DFT results

amorphous In-Ga mixed oxide with a molar In-to-Ga ratio of 1:5, Ga atom (neighbours O at 1.90, 1.90, 1.91, 1.99 and 2.09 Å; nearest metal Ga at 2.92 Å; 4.23 Å from the defect) at an O vacancy holding one H (charge 0; as H on metal; the missing O was bonded to 4 Ga; nearest metals Ga at 1.9 Å, Ga at 2.1 Å, Ga at 2.5 Å, Ga at 2.5 Å and Ga at 2.6 Å) / LAK on r²SCAN geometries (remark: a learned potential made the glass; it may ionize in a larger cell; this form is never the stable one in HSE06) / net s spin on the atom (in its PAW sphere): 0.010 electrons / net p spin on the atom (in its PAW sphere): 0.006 electrons / net d spin on the atom (in its PAW sphere): 0.001 electrons
amorphous multicomponent oxide with In, Ga and Zn cations in a mole ratio of 1:1:2, H atom (neighbours Zn at 1.80 Å (which has 3 O), In at 1.87 Å (5 O), In at 2.38 Å (4 O); nearest O at 2.63 and 2.75 Å) at an O vacancy holding one H (charge 0; as H on metal; the missing O was bonded to 3 In and 1 Zn; nearest metals Zn at 1.9 Å, In at 2.0 Å, In at 2.3 Å, In at 2.6 Å and Zn at 3.7 Å) / HSE06 on r²SCAN geometries (remark: a learned potential made the glass; it may ionize in a larger cell; this form is never the stable one in HSE06) / net s spin on the atom (in its PAW sphere): 0.015 electrons
amorphous In-Ga mixed oxide with a molar In-to-Ga ratio of 1:1, H atom (neighbours In at 1.77 Å (which has 4 O), In at 1.91 Å (5 O); nearest O at 2.34 and 2.67 Å) at an O vacancy with one H 3.4 Å away (charge 0; as H on metal; the missing O was bonded to 3 In and 1 Ga; the metals nearest to the vacant site are In at 1.6 Å, Ga at 2.2 Å, In at 2.3 Å, In at 3.3 Å and Ga at 3.6 Å) / LAK on r²SCAN geometries (remark: a learned potential made the glass; this form is never the stable one in HSE06) / net s spin on the atom (in its PAW sphere): 0.003 electrons
InGaZnO4 (amorphous, low density, 5.53 g/cm³), Ga atom (neighbours O at 1.81, 1.82, 1.85 and 1.86 Å; nearest metal Ga at 3.08 Å; 3.98 Å from the defect) at an O vacancy holding one H (charge 0; as H on metal; the missing O was bonded to 1 Ga and 2 Zn; nearest metals Zn at 1.6 Å, Zn at 1.8 Å, Ga at 2.2 Å, Zn at 3.3 Å and Ga at 3.3 Å) / r2SCAN meta-GGA (remark: a learned potential made the glass; this form is never the stable one in HSE06) / net s spin on the atom (in its PAW sphere): 0.005 electrons / net p spin on the atom (in its PAW sphere): 0.004 electrons / net d spin on the atom (in its PAW sphere): 0.001 electrons